Calculated properties

hexagonal Ga$_2$ScN$_3$ (#186), As on the N site (As$_{\mathrm{N}}$) (next to 3 Ga and 1 Sc), 1 in 24 by r2SCAN meta-GGA → substitution energy E$_{sub}$ 1.92 eV
hexagonal BN (#187), S on the N site (S$_{\mathrm{N}}$) (site 2 of 2), 1 in 18 by r²SCAN+rVV10 → substitution energy E$_{sub}$ 5.64 eV
monoclinic In$_2$Al$_2$N$_3$P (#8), C on the N site (C$_{\mathrm{N}}$) (next to 2 Al), 1 in 12 by GGA-PBEsol (remark: doubtful) → substitution energy E$_{sub}$ 2.70 eV
tetragonal ZrO$_2$ (#137), N on the O site (N$_{\mathrm{O}}$), 1 in 16 by GGA-PBEsol (remark: doubtful: the cells may differ in a second way, such as a distortion that only some of them made, so their differences needn't come from the stated change) → substitution energy E$_{sub}$ 5.36 eV
LaCoCuSi2 (I-4m2), Zn substituting for Co, 1 in 5 by GGA-PBEsol → substitution energy E$_{sub}$ -0.07 eV
HgTe (F-43m), Cu substituting for Hg, 1 in 16 by GGA-PBEsol → substitution energy E$_{sub}$ 0.34 eV
rhombohedral NaTiO$_2$ (#160), Pb on the Ti site (Pb$_{\mathrm{Ti}}$), 1 in 7 by r2SCAN meta-GGA → substitution energy E$_{sub}$ 5.59 eV
triclinic HfTaCN (#1), Zr on the Hf site (Zr$_{\mathrm{Hf}}$) (site 2 of 3), 1 in 6 by PET-OMat-S (machine-learned potential) → substitution energy E$_{sub}$ 0.06 eV